Simulation summary

| formula | space group | functional | remark | result |
|---|---|---|---|---|
| Ca₃Pt₃Tl₂Pb | Amm2 | r2SCAN | - | spectral width of the hyperbolic regime 0.00 eV; mean interband ε″ (800–2500 nm) 36 |
| TiCu6Zn5 | Cmmm | r2SCAN | - | average Bader volume per Ti atom 10.1 Å^3; average Bader volume per Cu atom 13.3 Å^3; average Bader volume per Zn atom 12.5 Å^3 |
| Na₂PbPuTe₄ | P2/m | r²SCAN+rVV10 | - | electron band mass 9.80 m₀ |
| Y₄Au₃Sn | Pmm2 | r2SCAN | - | N_4d(E_F) of Y in states/(eV·Y atom) 0.85; N_5d(E_F) of Au in states/(eV·Au atom) 0.055; N_5s(E_F) of Sn in states/(eV·Sn atom) 0.012; N_5p(E_F) of Sn in states/(eV·Sn atom) 0.39 |
| MnVP₂O₇ | C2 | r²SCAN+U | - | atomic volume 11.3 A^3/atom |
| Na₂NiVS₄ | P1̄ | r2SCAN | - | atomic volume 21.5 A^3/atom |
| double perovskite Sr₂YbSbO₆ | - | r2SCAN | - | 5d-projected electron count per Yb site in the occupied bands 1.3; band center ε_5d − E_VBM of occupied Yb states -2.93 eV; 4f-projected electron count per Yb site in the occupied bands 13; band center ε_4f − E_VBM of occupied Yb states -1.33 eV; 5s-projected electron count per Sb site in the occupied bands 0.7; band center ε_5s − E_VBM of occupied Sb states -7.89 eV |
| RbNa2B6O10Cl | P212121 | r2SCAN | - | average Bader volume per Rb atom 27.9 Å^3; average Bader volume per Na atom 9.6 Å^3; average Bader volume per B atom 1.4 Å^3; average Bader volume per O atom 15.7 Å^3; average Bader volume per Cl atom 41.6 Å^3 |
| CsAlH | R3̄m | r²SCAN+rVV10 | - | first-neighbor distance r(Al–H) 1.71 Å; first-neighbor distance r(Cs–H) 2.89 Å |
| LiTlTeS₃ | Cmcm | r2SCAN | - | Bader partial charge averaged over Li sites 0.88 e; Bader partial charge averaged over Tl sites 0.63 e; Bader partial charge averaged over Te sites 1.20 e; Bader partial charge averaged over S sites -0.90 e |
| BaIr3Ge2 | P6/mmm | r2SCAN | metallic, and in good metals electrons carry most of the heat | B/G 1.90; P-wave velocity V_P 4.65 km s⁻¹; transverse elastic wave velocity v_t 2.58 km s⁻¹; Debye velocity 2.88 km s⁻¹; Debye temperature T_D 324 K; minimum lattice thermal conductivity κ_min 0.78 W m-1 K-1 |
| SrPd₂Ag₄ | I4/mmm | r2SCAN | - | optical dielectric constant (real part, 633 nm) -8.8; imaginary part of the relative permittivity at 633 nm 13 |